Computed values

With WC, we obtain for rhombohedral SnBaCl₄ [#166] (remark: doubtful) a harmonic mean of the directional hole effective masses of 2.181 m_0.